{"formula": "Ba2Sb", "sg": "I4/mmm", "case": "-1.5% uniaxial strain along [110], other dimensions held", "xc": "optB88-vdW", "remark": "doubtful", "density of electronic states g(E) within roughly 0.2 eV on either side of the Fermi level [states/eV per atom]": 0.622}